DFT results

Crystal	Space group	System	Method	Result
tetragonal BiPt8PdSc2	I4/mmm, tetragonal	well-separated dopants	GGA-PBEsol	electronic DOS in a window of about ±0.4 eV centered on the Fermi energy 0.509 states/eV per atom; pair interaction energy (negative = attractive) -0.024 eV
Hf6PtBi	Pm-3	-	MS1	electronic DOS in a window of about ±0.4 eV centered on the Fermi energy 0.845 states/eV per atom